Crystal & Space group & Theory & Remark & Result \\
\hline
In2AlBi3 & Cm & DFT-PBEsol & - & mean atomic volume 27.9 Å³ per atom \\
Li3Sc3Ag3AlGa2 & Imm2 & SCAN & doubtful: it includes the strain energy of another functional's geometry & E_form -0.46 eV atom⁻¹ \\